Calculated properties

| formula | symmetry | system | method | remark | result |
|---|---|---|---|---|---|
| Al7Ni | Fm-3m | neutral Al monovacancy (next to 10 Al and 2 Ni), 64-atom cell, Al-rich growth conditions | PBEsol | - | E_form 0.8 eV |
| NiAs-type scandium monotelluride | P63/mmc | - | r²SCAN+rVV10 | - | density of states N(E) averaged over approximately EF ± 0.4 eV 0.731 states/eV per atom |
| As4La2Ni3Pd | P-4m2 | neutral Pd on the Ni site (4-fold site), 30-atom supercell | r²SCAN | - | average outward breathing displacement of the defect's nearest neighbours 0.124 angstrom; maximum host-atom displacement 0.129 angstrom |
| TiFeIrGa | F-43m | (110) surface, 4.2 Å film | r²SCAN | doubtful | mean nearest-neighbour distance 2.479 angstrom; film thickness measured between the outermost atomic centers 2.582 angstrom; shortest interatomic distance 2.464 angstrom |
| Ba2Bi3Ca4F2 | I4/mmm | neutral H at an interstitial site, 33-atom supercell | r²SCAN | - | maximum host-atom displacement 0.173 angstrom |
| C3GeSi3Sn | P3m1 | substitutional P impurity at the Si site (site 2 of 6), doped with 16.7% phosphorus | PBEsol | - | density of states N(E) averaged over approximately EF ± 0.4 eV 0.180 states/eV per atom |
| AgLi2S3SeV | Cm | - | LDA | - | volume per atom 24 Å³ per atom |
| Ba2O6SrZn3 | C2 | - | PBEsol | - | εs 15 |
| Al2GeLa8 | C2/m | (100) face, 8.8 Å thick film | r²SCAN | - | surface energy σ 1.0 J/m² |
| Al4GaN6Sc | P3m1 | neutral Al monovacancy (site 3 of 4), relative to the pure elements, supercell of 36 atoms | PBEsol | - | E_form 9.6 eV |
| Cd4ZnTe5 | I-4 | (100) surface, 20.2 Å film | PBEsol | - | surface energy σ 0.5 J/m² |
| Ca3Mg4 | I4/mmm | (001) face, 14.7 Å thick film | r²SCAN | - | mean nearest-neighbour distance 3.231 angstrom; film thickness measured between the outermost atomic centers 11.84 angstrom; shortest interatomic distance 3.082 angstrom |